| Formula | Symmetry | Case | Functional | Remark | Result | observed |
|---|---|---|---|---|---|---|
| monoclinic AlAs2Ga2Sb | Cm | neutral As antisite on the Al site (AsAl) (site 1 of 2), 36-atom supercell, referenced to the pure elements | DFT (PBE) | doubtful | ΔEf 1.75 eV | - |
| PtSSe | P21/m | - | optB88-vdW | - | volume 20.6 Å³/atom | - |
| corundum-type In2O3(10-11) surface | R-3c | film 9.2 angstroms in thickness | DFT (PBE) | - | calculated bandgap 0.94 eV | bulk In2O3 (corundum (α), R-3c): optical gap 3.7 eV |
| orthorhombic AlAs3GaIn(100) surface | Imm2 | film 4.1 angstroms in thickness | DFT (PBE) | - | ionisation energy 5.01 eV | - |
| hexagonal ordered Ta0.2Nb0.8N | P-6m2 | neutral N vacancy (VN) (site 2 of 3), calculated in a cell of 40 atoms | DFT (PBE) | - | mean radial displacement of the defect's first coordination shell (positive outward) 0.015 Å; largest displacement magnitude among host-lattice atoms 0.022 Å | - |
| orthorhombic S4SnW | Imma | - | RPBE | - | density of states N(E) averaged over approximately EF ± 0.4 eV 0.367 states/eV per atom | - |
| rhombohedral ordered Ga0.5Al0.5Sb(11-20) surface | R3m | film 4.3 angstroms in thickness | DFT (PBEsol) | - | calculated bandgap 1.16 eV | - |
| trigonal Ir2Ru(0001) surface | P-3m1 | film 13.4 angstroms in thickness | DFT (PBE) | - | work function Φ 5.28 eV | - |